tetragonal La2MgBi [P4/mmm, tetragonal]
functional: r2SCAN+rVV10
average atomic basin volume of lanthanum from Bader analysis: 28.3 Å^3
average atomic basin volume of magnesium from Bader analysis: 27.4 Å^3
average atomic basin volume of bismuth from Bader analysis: 41.9 Å^3